{"compound": "cubic MgO", "space_group": "No. 225", "system": "(001)-oriented surface, 12.6-Å-thick slab", "method": "vdW-DF-cx", "electron affinity χ [eV]": 1.2, "measured": "MgO (Fm-3m): electron affinity = 0.85 eV"}
{"compound": "theta-Al₂O₃", "space_group": "No. 12", "system": "(100)-oriented surface, 17.4-Å-thick slab", "method": "HSE06", "electron affinity χ [eV]": 2.2, "measured": "Al2O3 (phase not stated): electron affinity = 1.92 eV"}
{"compound": "orthorhombic Br₄Hf₂N₄TiZr", "space_group": "No. 42", "system": "free-standing 2D crystal, 1L", "method": "PBE+D3(BJ)", "remark": "doubtful", "electron affinity χ [eV]": 5.0}
{"compound": "trigonal HfSSe", "space_group": "No. 156", "system": "free-standing 2D crystal, 2 layers thick", "method": "PBE", "electron affinity χ [eV]": 5.0}
{"compound": "antifluorite Li₂S", "system": "(111)-oriented surface, 6.6-Å-thick slab", "method": "revPBE+D3(BJ)", "electron affinity χ [eV]": 1.0}
{"compound": "monoclinic Al₆As₃P₂Sb", "space_group": "No. 8", "system": "(010)-oriented surface, 12.1-Å-thick slab", "method": "r2SCAN", "electron affinity χ [eV]": 3.7}
{"compound": "diamond-cubic Ge", "system": "(111)-oriented surface, H-capped slab of thickness 13.3 Å", "method": "PBE", "electron affinity χ [eV]": 4.2}
{"compound": "trigonal Te", "space_group": "No. 152", "system": "(0001)-oriented surface, 6.0-Å-thick slab", "method": "r2SCAN", "electron affinity χ [eV]": 5.5, "measured": "Te (P3121): electron affinity = 4.6 eV"}